| formula | space group | case | theory | remark | result |
|---|---|---|---|---|---|
| Ca₄SnP | P4/mmm, tetragonal | - | LDA | - | electronic DOS in a window of about ±0.4 eV centered on the Fermi energy 0.397 states/eV per atom; max. Γ phonon freq. (computed cell) 223.9 1/cm |
| Ir₆Zn₃ZrAl₂ | Immm, orthorhombic | -1.5% equibiaxial strain in (100) | r2SCAN | - | electronic DOS in a window of about ±0.4 eV centered on the Fermi energy 0.215 states/eV per atom; E_strained − E_unstrained 8.912 meV/atom; mean biaxial stress (tension positive) -7.014 GPa |
| TiNb₂N₃ | P6₃mc, hexagonal | - | HSE06 | - | electronic DOS in a window of about ±0.4 eV centered on the Fermi energy 0.461 states/eV per atom |
| K₂MnH₅ | P4/mmm, tetragonal | - | optB86b-vdW | not the ground state | electronic DOS in a window of about ±0.4 eV centered on the Fermi energy 0.422 states/eV per atom; largest on-site spin moment 2.585 μ_B |
| Cu₂Al₃GaO₈ | R3̄m, rhombohedral | - | r2SCAN | doubtful: the cell's symmetry or starting geometry may have kept it from a lower structure | electronic DOS in a window of about ±0.4 eV centered on the Fermi energy 0.331 states/eV per atom; max. Γ phonon freq. (computed cell) 736.4 1/cm |
| Ba₂Sc₂AsP | Imma, orthorhombic | - | r2SCAN | - | electronic DOS in a window of about ±0.4 eV centered on the Fermi energy 0.877 states/eV per atom; max. Γ phonon freq. (computed cell) 300.0 1/cm; mixing enthalpy with respect to P4/nmm BaScAs and P4/nmm BaScP 1.912 meV/atom |
| CdTiRuIr | Imm2, orthorhombic | - | LAK | - | electronic DOS in a window of about ±0.4 eV centered on the Fermi energy 0.731 states/eV per atom |
| CaLaZn | Cm, monoclinic | - | r2SCAN | - | electronic DOS in a window of about ±0.4 eV centered on the Fermi energy 0.914 states/eV per atom |
| Mn2RuAl3 | P4/mmm | - | r2SCAN+rVV10 | - | electronic DOS in a window of about ±0.4 eV centered on the Fermi energy 0.431 states/eV per atom; electron spin polarization in an energy window around EF -25.34 %; largest on-site spin moment 3.152 μ_B |
| ZrGeSb | P4/nmm, tetragonal | - | mBEEF | - | electronic DOS in a window of about ±0.4 eV centered on the Fermi energy 0.335 states/eV per atom |
| AgPtCuAl | Pmmm, orthorhombic | - | HISS | - | electronic DOS in a window of about ±0.4 eV centered on the Fermi energy 0.278 states/eV per atom; max. Γ phonon freq. (computed cell) 251.2 1/cm |
| GdCo₃B₂ | P6/mmm, hexagonal | - | WC | - | electronic DOS in a window of about ±0.4 eV centered on the Fermi energy 0.630 states/eV per atom; electron spin polarization in an energy window around EF 4.61 %; largest on-site spin moment 6.925 μ_B |
| Hf₂TiPt₉ | P3̄m1, trigonal | -2.25% (0001) biaxial strain, out-of-plane dimension fixed | r2SCAN | - | electronic DOS in a window of about ±0.4 eV centered on the Fermi energy 0.393 states/eV per atom; E_strained − E_unstrained 32.48 meV/atom; mean biaxial stress (tension positive) -15.67 GPa |
| AlTe | C2/m, monoclinic | - | r2SCAN | - | electronic DOS in a window of about ±0.4 eV centered on the Fermi energy 0.403 states/eV per atom |
| LuSiS | P4/nmm, tetragonal | - | optB86b-vdW | - | electronic DOS in a window of about ±0.4 eV centered on the Fermi energy 0.275 states/eV per atom |
| LaIr₂B₂N | Fmmm, orthorhombic | - | LDA | - | electronic DOS in a window of about ±0.4 eV centered on the Fermi energy 0.195 states/eV per atom |